With r2SCAN + SOC + Boltzmann transport with a constant mean free path, we obtain for orthorhombic Ge4La3Rh4 (#71) (r²SCAN geometry, a < b < c setting) (remark: the same calculation in r2SCAN missed its lab check; so anisotropic that a polycrystal's value can lie far from the mean) an effective carrier density derived from the magnitude of the averaged Hall coefficient at 295 K of 3.06 ×10²² cm⁻³ and a μ_H(295 K) per nm of mean free path of 0.865 cm² V⁻¹ s⁻¹.